When gas-phase negative ion formation via e⁻ + Ga(GeH3)Cl2 → Ga(GeH3)Cl⁻ + Cl is calculated with ωB97M-V//ωB97X-D3(BJ) (remark: not checked against measurements), the thermochemical onset at 0 K is 1.89 eV.